Calculated properties

crystal, case, functional, remark, minimum H-Sc distance from the solute [Å], minimum H-N distance from the solute [Å], Q_Bader(H solute) [e], H solute Voronoi volume [Å^3]
interstitial H at the metastable form of the coincidence interface of Al3Sc(111) with N-terminated wurtzite AlN(000-1), "most stable site, one solute atom per 1.16 nm², matched at 4:13 surface cells, rotated by 13.9°, AlN strained by 3.2% and 3.2%", r2SCAN, "an idealized interface, with no sites tried inside the AlN; the clean interface may be only metastable", 1.95, 2.60, -0.73, 11.9